{"formula": "GaInPAs", "sg": "Pmm2", "xc": "PBEsol", "V/N [Å^3/atom]": 23.9}
{"formula": "KGaGeO₄", "sg": "I-4", "case": "ordered, space group I-4, 33% unlike pairs", "xc": "MACE-MPA-0 (machine-learned potential)", "V/N [Å^3/atom]": 17.2}
{"formula": "Cd₂Zn₂SSe₃", "sg": "R3m", "xc": "PET-OMAD-S (machine-learned potential)", "GH [GPa]": 20.37, "Young's modulus (Voigt–Reuss–Hill average) [GPa]": 54.61, "elastic tensor component C11 [GPa]": 85.39, "elastic tensor component C12 [GPa]": 40.71, "elastic tensor component C13 [GPa]": 39.05, "elastic tensor component C33 [GPa]": 107.3}
{"formula": "orthorhombic nickel monogermanide", "sg": "Pnma", "case": "+1% (001) biaxial strain", "xc": "r²SCAN", "density of states within about 0.2 eV of the Fermi energy [states/eV per atom]": 0.263, "half-trace of the in-plane stress tensor (compression negative) [GPa]": 2.448}
{"formula": "MgIr₂N₆", "sg": "Cmmm", "xc": "r²SCAN", "density of states within about 0.4 eV of the Fermi energy [states/eV per atom]": 0.507}
{"formula": "MgSn₃Se₃Te", "sg": "Pmm2", "xc": "r²SCAN", "formation energy from the elements [eV per atom]": -0.56}
{"formula": "TiVRh", "sg": "P2/c", "case": "+3% (001) biaxial strain", "xc": "PBEsol", "density of states within about 0.4 eV of the Fermi energy [states/eV per atom]": 1.096, "elastic strain energy [meV/atom]": 21.01, "half-trace of the in-plane stress tensor (compression negative) [GPa]": 7.711}
{"formula": "Cd₃MgS₃Se", "sg": "Amm2", "xc": "HSE06", "strong-absorption onset (α = 10 μm⁻¹) [eV]": 3.515, "optical reflectivity at a wavelength of 589 nm [%]": 18.32, "refractive index at a wavelength of 589 nm": 2.496, "optical extinction coefficient at a wavelength of 589 nm": 0.002, "refractive index at a wavelength of 193 nm": 2.818, "optical extinction coefficient at a wavelength of 193 nm": 1.689}
{"formula": "Cr₂Ru₃Al", "sg": "P4/mmm", "xc": "PBEsol", "computed Eg [eV]": 0.00}
{"formula": "OsInO₄", "sg": "P2₁/c", "xc": "MACE-MPA-0 (machine-learned potential)", "GH [GPa]": 66.24, "Young's modulus (Voigt–Reuss–Hill average) [GPa]": 175.9, "Hill-averaged Poisson ratio": 0.328, "polycrystalline P-wave velocity [km/s]": 5.546, "transverse wave speed cT in a polycrystalline solid [km/s]": 2.809, "Debye temperature from elastic constants [K]": 407.6}
{"formula": "ordered Mg₀.₈Hg₀.₂S", "sg": "R-3m", "xc": "MACE-MPA-0 (machine-learned potential)", "lowest optical-branch frequency at the BZ center (negative for an imaginary mode) [1/cm]": -39.89}
{"formula": "Sr₄CaZn", "sg": "P4/mmm", "xc": "r2SCAN-L", "formation energy from the elements [eV per atom]": -0.05}
{"formula": "CaIn₂", "sg": "P6₃/mmc", "case": "+3% (11-20) biaxial strain", "xc": "PBEsol", "density of states within about 0.2 eV of the Fermi energy [states/eV per atom]": 0.180, "elastic strain energy [meV/atom]": 11.31, "half-trace of the in-plane stress tensor (compression negative) [GPa]": 2.165}
{"formula": "Nb₃AlN₂", "sg": "P6₃/mmc", "xc": "r²SCAN", "elastic tensor component C33 [GPa]": 349.1, "elastic tensor component C44 [GPa]": 133.4, "Hill-averaged Poisson ratio": 0.307, "polycrystalline P-wave velocity [km/s]": 7.018, "transverse wave speed cT in a polycrystalline solid [km/s]": 3.706, "Debye temperature from elastic constants [K]": 522.8}
{"formula": "Tl₂PBi", "sg": "I-42d", "case": "sheared by +4.5% between the [001] and [110] axes", "xc": "rMS-RPBEl", "density of states within about 0.2 eV of the Fermi energy [states/eV per atom]": 0.124}
{"formula": "Na₂CdBr₄", "sg": "Cmmm", "xc": "HSE06", "strong-absorption onset (α = 10 μm⁻¹) [eV]": 5.298, "optical reflectivity at a wavelength of 589 nm [%]": 7.709, "refractive index at a wavelength of 589 nm": 1.769, "optical extinction coefficient at a wavelength of 589 nm": 0.000, "refractive index at a wavelength of 193 nm": 2.112, "optical extinction coefficient at a wavelength of 193 nm": 0.511}